ZrO2:Ca (Pca2₁, 3.12% cation-site substitution, 1.56% of O sites vacant for charge balance), (001) film at -2% biaxial strain, one quasi-random Zr31CaO63 cell, single domain, axis 1 the long one and 3 along the polarization as counted from fluorite | r2SCAN+rVV10 (remark: not checked against measurements; functionals disagree widely) | piezoelectric stress constant e33: -0.88 C m⁻²
Pca2_1 HfO2:Ce (12.5% of cation sites) with the dopants placed in successive adjacent cation planes perpendicular to the polar phase's c axis, stress-free, Hf28Ce4O64 cell, single domain, axis 1 the long one and 3 along the polarization as counted from fluorite | DFT (PBEsol) (remark: not checked against measurements) | piezoelectric stress constant e33: -1.44 C m⁻² | piezoelectric stress constant e31: -1.37 C m⁻² | piezoelectric stress constant e32: -1.49 C m⁻² | piezoelectric stress constant e15: -0.12 C m⁻² | piezoelectric stress constant e24: 0.64 C m⁻²
wurtzite Al0.67Sc0.33N doped with 4.17% Gd on the cation sites, stress-free, one quasi-random Al30Sc16Gd2N48 cell, single domain | DFT (LDA) (remark: not checked against measurements) | piezoelectric stress constant e33: 2.93 C m⁻² | piezoelectric stress constant e31: -0.82 C m⁻² | piezoelectric stress constant e15: -0.27 C m⁻² | effective e31 of a clamped film: -3.10 C m⁻²
wurtzite AlN doped with 33.3% Lu on the cation sites, (0001) film at -3% biaxial strain, one quasi-random Al32Lu16N48 cell, single domain | DFT (LDA) (remark: not checked against measurements) | piezoelectric stress constant e33: 1.42 C m⁻² | piezoelectric stress constant e31: -0.75 C m⁻² | piezoelectric stress constant e15: -0.59 C m⁻² | effective e31 of a clamped film: -1.45 C m⁻²